[r²SCAN] ZrTi2GaN (space group P4/mmm): cell volume per atom = 15.0 Å³/atom
[r²SCAN] Zr4AuGeC2 (space group P-6m2, no. 187): cell volume per atom = 16.8 Å³/atom
[r²SCAN] Y6GeTe2S3 (space group C2/m, no. 12): bulk modulus K = 76 GPa
[r²SCAN] NpPu4O10 (space group I4/m, no. 87): density-of-states mass of conduction electrons = 5.9 m0, effective density of states in the conduction band at 300 K = 3.6e+20 cm^-3, energy of the next same-spin conduction band above the lowest conduction band = 0.00 eV, separation between the spin-up and spin-down conduction band minima = 0.99 eV, hole density-of-states effective mass = 15 m0, valence-band effective DOS at 300 K = 1.5e+21 cm^-3
[r²SCAN] LaBi2O4I (space group P4/mmm): iodine electric field gradient (Vzz) = 7.61 ×10²¹ V/m², (Vxx − Vyy)/Vzz at the I site = 0.00, magnitude of e²qQ/h at the I site = 127 MHz, highest nuclear quadrupole resonance frequency of iodine = 38.0 MHz
[r²SCAN] Ba2Cu3Au (space group Fmmm, no. 69): width of the hyperbolic region = 0.00 eV, average imaginary part of the interband relative permittivity (800–2500 nm) = 22
[r²SCAN] NiCu5Zn6 (space group Immm): formation energy per atom = -0.13 eV per atom
[r²SCAN] AuSn3As2 (space group Immm, no. 71): avg. Bader charge (Au) = -0.76 e, avg. Bader charge (Sn) = 0.74 e, avg. Bader charge (As) = -0.74 e
[r²SCAN] La3AgAu (space group Cmcm, no. 63) (remark: metallic, and in good metals electrons carry most of the heat): B/G = 2.24, longitudinal wave speed cL = 2.98 km/s, shear sound velocity = 1.58 km/s, Debye sound velocity vD = 1.76 km/s, Debye temperature (ΘD) = 170 K, minimum phonon thermal conductivity = 0.36 W/(m K)
[r²SCAN] Mg7Ga4 (space group P-6m2, no. 187): ρλ along the worst axis = 24.8 ×10⁻¹⁶ Ω m²
[r²SCAN+rVV10] CH3CsN2O (space group P2_12_12_1, no. 19): first-neighbor distance r(N–H) = 1.02 angstrom, first-neighbor distance r(C–O) = 1.28 angstrom, first-neighbor distance r(Cs–O) = 2.96 angstrom
[r²SCAN] Y2AuZn (space group Pm, no. 6): zinc electric field gradient (Vzz) = 4.46 ×10²¹ V/m², (Vxx − Vyy)/Vzz at the Zn site = 0.23, magnitude of e²qQ/h at the Zn site = 13.2 MHz, highest nuclear quadrupole resonance frequency of zinc = 3.91 MHz